When a N$_{\mathrm{i}}$ center in baddeleyite-type hafnium oxide (N↑ − N↓ equivalent to 1 μB at q = -2 and 0 μB at q = -3) is calculated with HISS (remark: one charge is never the lowest (negative U); the same atoms are lower as another defect; this method missed its lab check), the transition level ε(−3/−2) measured from the VBM is 3.74 eV and the transition level ε(−3/−2) measured down from the CBM is 2.84 eV.